crystal & space group & system & theory & remark & surface energy σ [J m-2] \\
\hline
tetragonal AuGaSe2 (101) surface & I-42m & 10.3 Å slab & DFT-HSE06 & - & 0.23 \\
trigonal B2C2HfSr (11-20) surface & P-3m1 & 5.9 Å slab & DFT-r2SCAN & - & 1.07 \\
tetragonal TaW6 (101) surface & I4/mmm & 9.4 Å slab & DFT-HSE06 & doubtful: it includes the strain energy of another functional's geometry & 4.42 \\
cubic CoMnRhSi (110) surface & F-43m & 6.1 Å slab & MACE-MPA-0 (machine-learned potential) & - & 1.77 \\
MgZn2-type Ag2K (10-10) surface & - & 9.9 Å slab & DFT-r2SCAN & - & 0.33 \\
EuCdPb & P63mc & (11-20) surface, 7.5 Å film & HSEsol & doubtful: it includes the strain energy of another functional's geometry & 0.81 \\
tetragonal Mn2NbZr (110) surface & P4/mmm & 6.5 Å slab & optPBE-vdW & doubtful: it includes the strain energy of another functional's geometry & 2.26 \\
orthorhombic In3Ir (100) surface & Pnma & 11.2 Å slab & DFT-r2SCAN & - & 1.06 \\
orthorhombic AlIn2Sb3 (010) surface & Imm2 & 20.3 Å slab & DFT-PBEsol & - & 0.45 \\
monoclinic In3Pd2Sr2 (001) surface & C2/m & 20.9 Å slab & DFT-r2SCAN & - & 0.86 \\
tetragonal PdTiZr (110) surface & I4mm & 11.2 Å slab & MACE-MPA-0 (machine-learned potential) & - & 1.57 \\
rhombohedral Cu3Ni2Ru2 (11-20) surface & R3m & 6.4 Å slab & HISS & doubtful: it includes the strain energy of another functional's geometry & 0.99 \\
rhombohedral Cu3Pt3Ti2 (10-10) surface & R32 & 8.1 Å slab & HSE12s & doubtful: it includes the strain energy of another functional's geometry & 1.93 \\
rhombohedral AlCoNiPt (11-20) surface & R3m & 4.0 Å slab & MACE-MPA-0 (machine-learned potential) & - & 1.74 \\
monoclinic AsNi5 (110) surface & C2/m & 4.1 Å slab & LDA (VWN) & doubtful: it includes the strain energy of another functional's geometry & 2.04 \\
rhombohedral FeLa (11-20) surface & R-3m & 5.9 Å slab & DFT-HSE06 & doubtful: it includes the strain energy of another functional's geometry & 0.86 \\
tetragonal AgBHg2Se4 (100) surface & I-4 & 8.6 Å slab & r2SCAN+D4 & doubtful: it includes the strain energy of another functional's geometry & 0.43 \\
cubic AtH4N (110) surface & P-43m & 6.2 Å slab & DFT (LDA) & doubtful: it includes the strain energy of another functional's geometry & 0.21 \\
orthorhombic CuInS2 (100) surface & Pnma & 12.8 Å slab & SOGGA & doubtful: it includes the strain energy of another functional's geometry & 0.46 \\
tetragonal MoTa5W4 (101) surface & P4/mmm & 12.6 Å slab & DFT-PBEsol & - & 3.70 \\
monoclinic Ca2Cu2Ga (010) surface & C2/c & 8.3 Å slab & DFT-PBEsol & - & 0.95 \\
Cu2HgSiSe2Te2 & Fmm2 & (110) surface, 14.8 Å film & r2SCAN+D3(BJ) & doubtful: it includes the strain energy of another functional's geometry & 0.61 \\
hexagonal Al2IrMg4Pt (11-20) surface & P-6m2 & 6.5 Å slab & SG4 & doubtful: it includes the strain energy of another functional's geometry & 1.46 \\
tetragonal Ge4Pd5Pt4 (101) surface & I4/m & 3.7 Å slab & DFT-r2SCAN & - & 1.37 \\